First-principles data

| Crystal | Case | Method | Remark | Result |
|---|---|---|---|---|
| gas-phase reaction Ni(PF3)2 → Ni(PF3) + PF3 | - | ωB97M(2)//PBE0-D3(BJ) | this method missed its lab check | bond dissociation enthalpy, ΔH_298 178.0 kJ/mol |
| gas-phase reaction Co(vtms)(CO)2(NO) → Co(vtms)(CO)(NO) + CO | vtms: vinyltrimethylsilane | ωB97M-V//PBE0-D3(BJ) | this method missed its lab check; the functionals disagree widely; spin-contaminated | bond dissociation enthalpy, ΔH_298 77.7 kJ/mol; ΔG<sub>rxn</sub> at 298 K and 1 bar 31 kJ/mol; ΔG<sub>rxn</sub> at 500 K and 1 bar -2 kJ/mol; ΔG<sub>rxn</sub> at 700 K and 1 bar -34 kJ/mol |
| the gas-phase reaction AsCl2(SMe) → AsCl2 + SMe | - | PBE0-D3(BJ) | not checked against measurements | bond dissociation enthalpy, ΔH_298 239.6 kJ/mol; ΔrS(298 K, 1 bar) 168 J/(mol K) |
| the gas-phase reaction Ga(NMe2)2(OH) → Ga(NMe2)(OH) + NMe2 | - | r2SCAN-D4//PBE0-D3(BJ) | not checked against measurements | bond dissociation enthalpy, ΔH_298 270.2 kJ/mol |
| the gas-phase reaction GaCl2(StBu) → GaCl2 + StBu | - | PBE0-D3(BJ) | not checked against measurements | bond dissociation enthalpy, ΔH_298 317.8 kJ/mol; ΔrS(298 K, 1 bar) 184 J/(mol K) |
| gas-phase reaction Sn(allyl)2 → Sn(allyl) + allyl | - | ωB97M(2)//PBE0-D3(BJ) | not checked against measurements | bond dissociation enthalpy, ΔH_298 187.0 kJ/mol |
| gas-phase reaction ZnHMe → ZnMe + H | - | PBE0-D3(BJ) | - | bond dissociation enthalpy, ΔH_298 317.2 kJ/mol; ΔrS(298 K, 1 bar) 116 J/(mol K) |
| gas-phase reaction GeCl3(SMe) → GeCl3 + SMe | - | PBE0-D3(BJ) | not checked against measurements | bond dissociation enthalpy, ΔH_298 288.2 kJ/mol; ΔrS(298 K, 1 bar) 168 J/(mol K) |